Computed values

Compound & Space group & System & Method & Remark & Result \\
\hline
NO on the (0001) surface of θ-TaN with a full NH layer in the positions of the next N & - & 1.12 intact molecules per nm² & rev-vdW-DF2 & not checked against measurements; an idealized termination; a bond of the surface opens & E$_{ads}$ (negative for stable adsorption) -0.60 eV \\
A-type La$_2$O$_3$ & - & hafnium incorporated on the lanthanum sublattice neighboring zirconium incorporated on the lanthanum sublattice, q = +1, S = 1/2, approximate Cs symmetry & r2SCAN on HSE06 geometries & this charge is never the stable one & integrated spin density summed over all Hf sites 0.01 electrons; integrated spin density summed over all La sites 0.39 electrons; integrated spin density summed over all O sites 0.43 electrons; integrated spin density summed over all Zr sites 0.17 electrons \\
monoclinic ZrO2 & P21/c & F on O's site next to Si on Zr's site, charge 0, spin 1/2, on the O site with 4 Zr at a mean 2.21 Å, about C1 symmetry, nucleus: O with 3 Zr at 2.07 to 2.15 Å, 2.85 Å from the atom with the most spin & DD-PBE0 on HSE06 geometries & this charge is never the stable one & Fermi contact hyperfine coupling a$_{iso}$ of ¹⁷O -26.0 MHz; uniaxial hyperfine constant b of the oxygen-17 nucleus (A∥ = a + 2b) -2.64 MHz; ¹⁷O C$_Q$ -0.96 MHz; spin-up minus spin-down electron count in the atom's Voronoi cell 0.034 electrons \\
a bilayer of α-In2Se3-type In2S3 (fourfold side up) on α-In2Se3-type In2S3 (fourfold side down) in AbBcA BaCcB stacking & - & at -4% biaxial strain, sites lettered from the bottom, anions in capitals & LDA & not checked against measurements; a layer's own planes slip at some shifts, so it may keep its form only by symmetry & valence band maximum with respect to the top-surface vacuum level -5.251 eV; CBM vs. vacuum (top surface) -4.308 eV \\